| compound | space group | system | method | remark | result |
|---|---|---|---|---|---|
| parallel bilayer of ZrS2 on GaSe in AbbA AbC stacking | - | sites lettered from the bottom, anions in capitals, strained to a common lattice | LDA | not checked against measurements | ΔE<sub>stack</sub> (reference: AbbA BcA) 61.84 meV per unit cell; interlayer separation measured between the facing planes of atoms 3.517 Å; electrostatic potential offset between vacuum plateaus (top minus bottom) -261.1 mV |
| SiF<sub>3</sub>(SnH<sub>3</sub>) + H<sub>2</sub>O<sub>2</sub> → SiF<sub>3</sub>(OSnH<sub>3</sub>) + H<sub>2</sub>O (in water) | - | undissociated molecules at 1 mol/L in pure water, no explicit solvent | ωB97M-V/C-PCM//B3LYP-D4 | checked against only a few measurements | ΔG at 25 °C -468.8 kJ mol⁻¹ |
| gaseous Li8(OtBu)8 in the saturated vapor over solid Li8(OtBu)8 | - | molecular crystal, space group I-4, 1 formula unit per primitive cell | r2SCAN-D4//rev-vdW-DF2 | the same calculation in rev-vdW-DF2 missed its lab check on differences between like compounds; melting and decomposition are ignored; this method overstates metal-organics' vapor pressures, on average over tenfold; the crystal's structure is less sure, from a coarse mesh | molar fraction at a saturation vapour pressure of 1 Torr 1 |
| Si2N2O | Cmc21 | Fe on Si's site, charge -1, spin 5/2, about C1 symmetry, nucleus: O with 1 Si at 1.58 Å and 1 Fe at 1.82 Å, 1.82 Å from the atom with the most spin | PBEsol on HSE06 geometries | - | isotropic hyperfine interaction with the oxygen-17 nucleus -13.4 MHz; ¹⁷O axial hyperfine parameter b with A∥ = a + 2b -1.61 MHz; nuclear quadrupole coupling constant of ¹⁷O -2.66 MHz; Voronoi spin population of the atom 0.217 electrons |
| β-silicon nitride | P6<sub>3</sub>/m | point defect P<sub>Si</sub>, charge +1, Cs symmetry | RPBE at r2SCAN's lattice | - | average distance between the defect P atom and 4 neighboring N atoms 1.665 Å |
| isolated system of one neutral silicon atom and one neutral titanium atom | - | lowest electronic state found, classical scattering by the repulsive part of the potential, Ti striking Si at rest, by laboratory energy | scalar-relativistic r2SCAN | not checked against measurements | −(1/N)(dE/dx)_n at E = 270 eV 398 eV Å²; −(1/N)(dE/dx)_n at E = 811 eV 693 eV Å²; −(1/N)(dE/dx)_n at E = 2704 eV 1020 eV Å²; −(1/N)(dE/dx)_n at E = 8113 eV 1360 eV Å² |
| second intermediate in the aqueous cleavage of the Ge-O bond of Ge(OH)3-OSiH3 (a cluster model of SiGe's oxide) by H2SO4 | - | 3 further explicit waters, etchant at 1 mol/L, its parts already together, associative path; at this point: adduct | B3LYP-D4/C-PCM | - | d(Ge–O) for the bond to the leaving group 1.996 Å |
| H2 adsorbed on Mo(110) precovered with 1.8 CH2CHCH2 per nm² | - | 1.12 nm² cell | rev-vdW-DF2 | this method missed its lab check on clean surfaces; it may split as it lands | change in adsorption energy relative to the clean surface (positive = weaker binding) 0.01 eV |
| intermediate in the aqueous cleavage of the Si-N bond of Si(OH)3-NHSiH3 (a cluster model of silicon nitride) by HF with H3O⁺ | - | 3 further explicit waters, etchant at 1 mol/L, its parts already together, associative path; at this point: adduct | ωB97M-V/SMD//B3LYP-D4 | - | Wiberg index of the scissile Si–N bond to the leaving group 0.43; IAO net charge q(Si) of the central atom 1.91 e; intrinsic atomic orbital (IAO) charge of the departing nitrogen -0.94 e; Wiberg bond order of the new Si–F bond 0.53 |
| reaction Ru(EtCp)(dmpd)* + O* → Ru(CH3C(CH2)CHC(CH2)CH2)(EtCp)* + OH* on Ru(10-15) | - | dmpd: 2,4-dimethylpentadienyl | RPBE//rev-vdW-DF2 | this method puts whole depositions too far uphill | reaction energy for separately adsorbed reactants and products -0.22 eV |
| polar orthorhombic (Pca21) ZrO<sub>2</sub> with Ba on 3.12% of the cation sites and compensating vacancies on 1.56% of the O sites | - | (001) film at -1% biaxial strain, one quasi-random Zr31BaO63 cell, lowest unconstrained path found for polarization reversal in 32 formula units | r2SCAN | not checked against measurements | ferroelectric switching barrier 29.8 meV per formula unit |
| fcc Cu Σ5 (310)[001] symmetric tilt grain boundary with Si segregant | - | substituting for Cu, 2.47 solute atoms per nm² | r2SCAN | - | minimum Si-Cu internuclear distance 2.38 Å; Si solute Bader net charge 0.10 e; GB expansion along the plane normal, referenced to the clean GB 0.00 Å |
| polar orthorhombic (Pca21) HfO<sub>2</sub> with In on 6.25% of the cation sites and compensating vacancies on 1.56% of the O sites | - | (001) film at -2% biaxial strain, one quasi-random Hf30In2O63 cell | LDA | not checked against measurements | average low-frequency dielectric constant at constant strain 19.7; through-thickness static dielectric constant at fixed strain 20.8; mean optical dielectric constant 5.13; long-axis (a) static dielectric constant, strain-clamped 17.5; low-frequency dielectric constant along [010], clamped cell 20.8; clamped static relative permittivity along the polar axis c 20.8 |
| clean Ni(111) surface after uptake of 28.9 H atoms/nm² | - | 0.62 nm² cell | r2SCAN+rVV10 | - | mean net atomic charge (Bader) before modification, surface Ni that gains 1 added H neighbors 0.05 e; post-modification mean Bader charge of surface Ni bound to 1 added H 0.04 e; pre-modification average Ni–Ni back-bond distance (bonds that remain unbroken) at surface Ni sites that bind 1 added H 2.448 Å; average length of the unbroken Ni–Ni back bonds after surface modification, for surface Ni atoms with 1 added H attached 2.478 Å |
| bare Cu2O(111) | - | ordered monolayer of the phosphonic acid C6H6F9O3P (R-PO(OH)2 → RPO3H* + H*, R = 1H,1H,2H,2H-perfluorohexyl, H* on a surface anion), 1.61 molecules per nm², 1 per cell | rev-vdW-DF2 | this kind of calculation missed its lab check; a non-stoichiometric surface may be more stable; protons moved, so the layer isn't quite the equation's product; includes a rearrangement of the surface | height of the monolayer's topmost atom above that of the uncoated surface, excluding hydrogen atoms 5.2 Å |
| Mg-substituted Rh(111) with 25% Mg in the first atomic layer | - | - | PBEsol | the added element's arrangement is assumed | ε<sub>d</sub> − E<sub>F</sub> of surface-layer Rh -1.72 eV |
| cadmium telluride | F-43m | antiphase boundary with (110) as its boundary plane, after sliding sideways from the ideal structure, with 2×10²⁰ free electrons per cm³ | HSE06 on r2SCAN geometries | not checked against measurements; the cell has little or no gap | fault energy per unit area 979 mJ/m² |
| amorphous InGaZnO4 | - | O atom (neighbours Ga at 1.89 Å (which has 4 O), Zn at 1.96 Å (4 O), Zn at 1.99 Å (4 O), Zn at 2.00 Å (4 O)), defect-free, quenched sample 6, 1 eV broadening, energy scale calibrated to ZnO's measured peak | r2SCAN with a full core hole | not checked against measurements; a learned potential made the glass | O K-edge σ<sub>abs</sub> at peak 1 of 2 1.36 Mb; O K-edge XAS intensity at the top of peak 2 of 2 (as a cross section) 0.47 Mb |
| adsorbed NH<sub>2</sub> on an isolated S-deficient MoS<sub>2</sub> monolayer, one out of every 16 upper-face S atoms being absent | - | coverage 0.72 per nm², intact | r2SCAN+rVV10 | - | adsorption-induced deformation energy of the surface 0.34 eV; energy cost of distorting the adsorbate from its free geometry to its adsorbed geometry 0.01 eV; interaction energy of the strained adsorbate and surface in the distortion/interaction analysis -3.55 eV; dispersion component of the adsorption energy from the nonlocal correlation functional -0.20 eV; change in vibrational zero-point energy (ZPE) due to adsorption 0.22 eV; highest harmonic wavenumber of the adsorbate 3446 cm-1 |
| EtI adsorbed on hydroxylated monoclinic HfO2(-111), with 2.3 terminal OH and 2.3 bridging OH per nm² | - | coverage 0.76 per nm², intact | HSE06-D3//r2SCAN+rVV10 | not checked against measurements | adsorption energy (negative if bound) -0.97 eV |
| OH-terminated SiO<sub>2</sub>(101) (α-cristobalite, single silanols, 4.9 OH nm⁻²) | - | etch step (*O)3SnF + H2O(g) → (*O)2SnF(OH)···*OH (H2O adding across the Sn-O back bond; Sn in place of the reacting Si atom), 1.63 nm² cell | r2SCAN+rVV10 | - | Sn-O distance at the transition state (a bond that the reaction forms) 2.07 Å; O-H distance at the transition state (a bond that the reaction forms) 1.19 Å; scissile O–H bond length in the transition structure 1.26 Å; lower bound on the imaginary frequency of the transition state 870 cm-1 |
| 4H-silicon carbide | P6<sub>3</sub>mc | H<sub>i</sub>–H<sub>i</sub> center, 4H polytype, charge 0, C3v symmetry, atom: the other of the defect's two H, with 1 H as neighbours | r2SCAN | - | Einstein frequency along the stiffest axis (all other atoms fixed) 2918 cm-1; Einstein-oscillator wavenumber ν̃_E for one atom vibrating along its second-stiffest axis in an otherwise rigid lattice 1197 cm-1; lowest vibrational wavenumber from the single-atom partial Hessian (all other atoms frozen) 1176 cm-1 |
| amorphous ternary oxide containing gallium and zinc in a mole ratio of 2 to 1 | - | Zn atom (bonded to 6 O at 2.05 to 2.33 Å), defect-free, quenched sample 1 | LAK on r2SCAN geometries | such values missed their lab check; a learned potential made the glass | C_Q(⁶⁷Zn) -19.1 MHz |
| gas-phase reaction SeH(OEt) → SeH(OH) + C2H4 | - | - | transition-state theory on r2SCAN-D4//PBE0-D3(BJ) | not checked against measurements | log10(k∞/s⁻¹) at 200 °C -10.5; log10(k∞/s⁻¹) at 300 °C -6.3; log10(k∞/s⁻¹) at 400 °C -3.3 |